Computed values

Q: What does r²SCAN give for CrOs4 (P63/mmc)?
A: The volume is 13.9 Å³/atom.

Q: What does r2SCAN+U give for CsK2FeO4 (Fmm2)?
A: The energy of formation is -1.50 eV/atom.

Task: estimate the GGA-PBE result for zinc telluride (ZnTe) (Pa$\bar{3}$).
Answer: theoretical least direct gap 0.45 eV
Experimentally, ZnTe (zincblende, F-43m) has a band gap of 2.28 eV (300 K).

Q: What does PBEsol+DMFT at 600 K give for Li2MnCl4 (Fd-3m) (double counting: following, kelvin: 600)?
A: The magnetic ions' share of the states at the poorer edge of the gap by DMFT, taken as 0 if there is no gap or a wide band sets it is 49 % and the mean lasting moment of the Mn atoms by DMFT is 4.9 μB.